Formula & Symmetry & Case & Method & Remark & Result \\
\hline
hydrolysis of the W–O bond in the WO$_{3}$ cluster model WO$_{2}$(OH)-OWO$_{2}$OH by H2O in aqueous solution & - & hydrolysis in pure water, 4 additional explicit water molecules & ωB97M-V/C-PCM//B3LYP-D4 & this method missed its lab check; the change with temperature is unreliable; the metal has fewer neighbors than in many solids, so may react far more easily than its film; the metal may hold too few waters; ωB97M-V's barriers on metals are below measured ones; forms with a further bridge, which can be much lower, were left out & log10 of the Eyring rate per bond in s⁻¹ (80 °C, in pure water) 6.0; log10 of the Eyring rate per bond in s⁻¹ (160 °C, in pure water) 7.3 \\
additional Ge atom dissolved in a-SiC:H (42% H) & - & E$_{F}$ at midgap & r²SCAN & not checked against measurements; the glass is a bond-switching model; no lower charge was tried & most stable charge state 0.00 e \\
the gas-phase dissociative electron attachment e⁻ + BMe2(SiMe3) → BMe2 + SiMe3⁻ & - & - & r²SCAN-D4//ωB97X-D3(BJ) & not checked against measurements & thermochemical threshold energy at 0 K 2.63 eV \\
monoclinic HfO$_{2}$ & No. 14 & Ba–W complex ($\mathrm{Ba_{Hf}}$–$\mathrm{W_{Hf}}$), charge +1, spin 1/2, about C1 symmetry, nucleus: Hf with 7 O at 1.97 to 2.62 Å, 2.25 Å from the atom with the most spin & r²SCAN on HSE06 geometries & a lower, rearranged state exists & net spin on the atom (in its Voronoi cell) -0.013 electrons \\
fluorine-terminated silicon (110) with one Si-F bond per top-layer atom & - & etch step (*Si)SiF3 + H2O(g) → *SiH + SiF3(OH)(g) (H2O breaking the last Si-Si back bond; once the site has reacted with 2 F2), in-plane cell area of 1.25 nm² & transition-state theory on rev-vdW-DF2//r²SCAN+rVV10 & r2SCAN+rVV10 missed its lab check on barriers & log10 of the rate of crossing the barrier in s⁻¹ (from the gas at 1 Torr, per free site, 25 °C) -11.3; log10 of the rate of crossing the barrier in s⁻¹ (from the gas at 1 Torr, per free site, 250 °C) -6.0; log10 of the rate of crossing the barrier in s⁻¹ (from the gas at 1 Torr, per free site, 600 °C) -3.1; log10 of the rate constant of crossing the barrier in s⁻¹ (from the adsorbed state, 25 °C) -5.4; log10 of the rate constant of crossing the barrier in s⁻¹ (from the adsorbed state, 250 °C) 0.8 \\
reaction Ni(CH2CHCH2)Cp(g) + 88/5 O3(g) → Ni(s) + 8 CO2(g) + 17/5 H2(g) + 88/5 O2(g) + 8/5 H2O(g) & - & - & optB88-vdW//rev-vdW-DF2 & this method missed its lab check, putting depositions too far uphill & electronic reaction energy -60.80 eV; reaction free energy with each gas at 1 bar (200 °C) -68.84 eV; reaction free energy with each gas at 1 bar (300 °C) -70.47 eV; reaction free energy with each gas at 1 bar (400 °C) -72.08 eV \\
gas-phase ligand exchange Ga(CH3)3 + Al(N(CH3)2)3 → Ga(N(CH3)2)(CH3)2 + Al(N(CH3)2)2(CH3) & - & - & r²SCAN-D4//ωB97X-D3(BJ) & not checked against measurements & reaction enthalpy at 298 K 10.3 kJ/mol \\
amorphous indium zinc oxide with an atomic In:Zn ratio of 1:2 & - & O atom (bonded to 2 In and 2 Zn; 3.63 Å from the defect) at an O vacancy (charge +2; the missing O was bonded to 1 In and 3 Zn; nearest metals Zn at 1.9 Å, Zn at 2.3 Å, In at 2.3 Å, Zn at 2.6 Å and Zn at 2.9 Å) & r²SCAN & such values missed their lab check; a learned potential made the glass; the sign means little, as η is near 1 & quadrupole coupling C_Q of ¹⁷O 0.56 MHz; field-gradient asymmetry η 0.93 \\
amorphous Ga-Zn oxide (Ga:Zn = 1:2) & - & O atom (neighbours Ga at 1.83 Å (which has 4 O), Ga at 1.84 Å (4 O), Zn at 2.13 Å (4 O); 3.5 Å from the defect) at an O vacancy (charge +2; the missing O was bonded to 1 Ga and 2 Zn; nearest metals Ga at 1.9 Å, Zn at 2.6 Å, Zn at 3.0 Å, Ga at 3.0 Å and Zn at 3.6 Å), 1 eV broadening, energy scale calibrated to ZnO's measured peak & r²SCAN with a full core hole & not checked against measurements; a learned potential made the glass & peak cross-section of the O K-edge absorption (1st of 3 peaks) 0.99 Mb; peak cross-section of the O K-edge absorption (2nd of 3 peaks) 1.00 Mb; peak cross-section of the O K-edge absorption (3rd of 3 peaks) 0.50 Mb \\
Cl diffusion along the Σ17 (530)[001] symmetric tilt grain boundary in bcc Mo & - & - & GGA-PBEsol & the same calculation in r2SCAN missed its lab check & migration barrier of the pair of substitutional Cl and a vacancy on Mo sites (along [001]) 1.76 eV; migration barrier of the pair of substitutional Cl and a vacancy on Mo sites (along [3-50]) 1.84 eV; migration barrier of the Cl interstitial or interstitialcy (along [001]) 1.35 eV; migration barrier of the Cl interstitial or interstitialcy (along [3-50]) 2.35 eV \\
amorphous indium gallium oxide with an atomic In:Ga ratio of 1:5 & - & O atom (bonded to 1 In and 2 Ga at 1.83 to 2.07 Å), melt-quench model no. 5, without defects & HSE06 on r²SCAN geometries & such values missed their lab check; a learned potential made the glass & quadrupole coupling C_Q of ¹⁷O 5.65 MHz \\
lone Pd adatom at a step of Cu(100) whose edge runs along a close-packed row & - & - & transition-state theory on PBEsol with r²SCAN+rVV10's prefactor & the same calculation in r2SCAN+rVV10 missed its lab check on barriers & rate per path of hopping along the step's foot (25 °C) 620000 s⁻¹; rate per path of hopping along the step's foot (100 °C) 1.4e+07 s⁻¹; rate per path of hopping along the step's foot (250 °C) 4.6e+08 s⁻¹; rate per path of hopping along the step's foot (400 °C) 3.3e+09 s⁻¹ \\